Simulation summary

Crystal & System & Method & Remark & Transition level above valence band of GaAs (+3/+2) [eV] & Transition level above valence band of GaAs (+3/+1) [eV] & Transition level above valence band of GaAs (+2/+1) [eV] \\
\hline
As vacancy in the interfacial region of pseudomorphic In₀.₅Ga₀.₅P on GaAs(001) & 2.1 Å into the GaAs from interface 1, at a site bonded to 4 Ga & r²SCAN & one site in one model; one charge is only metastable; the same calculation in HSE06 missed its lab check & -0.18 & -0.30 & -0.42 \\